Simulation summary

AgO3Se in Pnma; DFT (r2SCAN); maximum atomic magnetic moment μ$_{max}$: 0.44 μ_B; magnetic polarization J: 0.17 T; ferromagnetic stabilization energy relative to the lowest competing magnetic order: 8 meV per magnetic atom
Mg$_{2}$TaVO$_{6}$ in R3; DFT-PBE; maximum atomic magnetic moment μ$_{max}$: 1.37 μ_B; magnetic polarization J: 0.00 T; ferromagnetic stabilization energy relative to the lowest competing magnetic order: -2 meV per magnetic atom
Ca$_{2}$MnTeO$_{6}$ in P2$_{1}$/c; r2SCAN+U; maximum atomic magnetic moment μ$_{max}$: 4.21 μ_B; magnetic polarization J: 0.00 T; ferromagnetic stabilization energy relative to the lowest competing magnetic order: -17 meV per magnetic atom
NaBa$_{2}$OsO$_{6}$ in Fm$\bar{3}$m; DFT (r2SCAN); maximum atomic magnetic moment μ$_{max}$: 0.44 μ_B; magnetic polarization J: 0.08 T; magnitude of the spin polarization at the Fermi level: 97 %; ferromagnetic stabilization energy relative to the lowest competing magnetic order: 12 meV per magnetic atom; vs lab value: saturation moment per atom 0.02 μB (double perovskite)
SrCo$_{3}$O$_{6}$ in C222$_{1}$; r2SCAN+U; maximum atomic magnetic moment μ$_{max}$: 1.04 μ_B; magnetic polarization J: 0.00 T; ferromagnetic stabilization energy relative to the lowest competing magnetic order: -4 meV per magnetic atom
NaMoF4 in P2/c; DFT (r2SCAN); maximum atomic magnetic moment μ$_{max}$: 1.62 μ_B; magnetic polarization J: 0.00 T; ferromagnetic stabilization energy relative to the lowest competing magnetic order: -4 meV per magnetic atom
CsMoP$_{2}$Te$_{7}$ in C2; DFT (r2SCAN); maximum atomic magnetic moment μ$_{max}$: 2.03 μ_B; magnetic polarization J: 0.00 T; ferromagnetic stabilization energy relative to the lowest competing magnetic order: -23 meV per magnetic atom
Hf$_{3}$Fe$_{2}$Ni$_{2}$Si$_{4}$ in Imm2; DFT (r2SCAN); maximum atomic magnetic moment μ$_{max}$: 1.87 μ_B; magnetic polarization J: 0.00 T; magnitude of the spin polarization at the Fermi level: 0.0 %; ferromagnetic stabilization energy relative to the lowest competing magnetic order: -61.3 meV per magnetic atom